First-principles data

graphite (C) (space group P63/mmc), +4.5% shear strain between [1-100] and [11-20] by GFN1-xTB (tight binding) → strain energy E$_s$ 21.53 meV atom⁻¹, shear stress τ 18.30 GPa
2H-carborundum, +1.6% biaxial strain in the (0001) plane, other dimensions held by GGA-PBEsol → strain energy E$_s$ 9.697 meV atom⁻¹, direction-averaged in-plane stress σ$_{ip}$ (positive for tension) 9.140 GPa
InP (indium monophosphide), +2% biaxial strain in the (111) plane by DFT-LDA → strain energy E$_s$ 8.797 meV atom⁻¹, direction-averaged in-plane stress σ$_{ip}$ (positive for tension) 2.749 GPa
LiF (space group Fm-3m), -0.5% biaxial strain in the (111) plane by SCAN → strain energy E$_s$ 0.368 meV atom⁻¹, direction-averaged in-plane stress σ$_{ip}$ (positive for tension) -0.981 GPa
CdMgS$_2$ (space group P3m1, no. 156), -1.5% uniaxial strain along [0001] by PET-OMAD-S+D3(BJ) (machine-learned potential) → strain energy E$_s$ 0.923 meV atom⁻¹, uniaxial stress σ (positive in tension) -0.836 GPa
2H-elemental silicon, +2.4% uniaxial strain along [11-20], other dimensions held by rSCAN → strain energy E$_s$ 6.913 meV atom⁻¹, uniaxial stress σ (positive in tension) 4.517 GPa
rock-salt LiCl (space group Fm-3m), +3% biaxial strain in the (110) plane by GGA-PBEsol → strain energy E$_s$ 6.051 meV atom⁻¹, direction-averaged in-plane stress σ$_{ip}$ (positive for tension) 2.062 GPa
zincblende GeSi (space group F$\bar{4}$3m, no. 216), -1.6% biaxial strain in the (001) plane by PET-OMat-S (machine-learned potential) → strain energy E$_s$ 5.260 meV atom⁻¹, direction-averaged in-plane stress σ$_{ip}$ (positive for tension) -2.372 GPa
hcp elemental magnesium (space group P6$_3$/mmc, no. 194), +1.5% biaxial strain in the (0001) plane by SevenNet-l3i5 (machine-learned potential) → strain energy E$_s$ 1.486 meV atom⁻¹, direction-averaged in-plane stress σ$_{ip}$ (positive for tension) 0.694 GPa
calcium dicarbide-I (space group I4/mmm, no. 139), +1.5% uniaxial strain along [110], other dimensions held by GGA-PBEsol → strain energy E$_s$ 1.060 meV atom⁻¹, uniaxial stress σ (positive in tension) 1.556 GPa
w-BN (space group P63mc), -3.6% biaxial strain in the (10-10) plane by GGA-PBE → strain energy E$_s$ 54.80 meV atom⁻¹, direction-averaged in-plane stress σ$_{ip}$ (positive for tension) -42.35 GPa
AlBGa$_2$N$_4$ (space group P$\bar{4}$2m, no. 111), +2.25% biaxial strain in the (001) plane by PET-OMat-S+D3(BJ) (machine-learned potential) → strain energy E$_s$ 10.33 meV atom⁻¹, direction-averaged in-plane stress σ$_{ip}$ (positive for tension) 7.409 GPa
β-sodium azide, +1.6% biaxial strain in the (0001) plane by GGA-PBEsol → strain energy E$_s$ 0.755 meV atom⁻¹, direction-averaged in-plane stress σ$_{ip}$ (positive for tension) 0.608 GPa
InGaAlN3 (space group P3m1), -2.4% biaxial strain in the (0001) plane by LAK → strain energy E$_s$ 17.70 meV atom⁻¹, direction-averaged in-plane stress σ$_{ip}$ (positive for tension) -9.374 GPa
AsB$_2$N (space group P$\bar{4}$m2, no. 115), +1.5% uniaxial strain along [110] by revPBE → strain energy E$_s$ 2.218 meV atom⁻¹, uniaxial stress σ (positive in tension) 4.948 GPa
Ti2CGe MAX phase (space group P63/mmc), +3% biaxial strain in the (0001) plane, other dimensions held by MACE-MPA-0 (machine-learned potential) → strain energy E$_s$ 27.43 meV atom⁻¹, direction-averaged in-plane stress σ$_{ip}$ (positive for tension) 10.02 GPa